DFT results

Hf2TiN3 (P-3m1) / r2SCAN / elastic shear modulus 176 GPa / elastic modulus (E) 436 GPa
PtTe5 (P-3m1) / r2SCAN / elastic shear modulus 14 GPa / elastic modulus (E) 34 GPa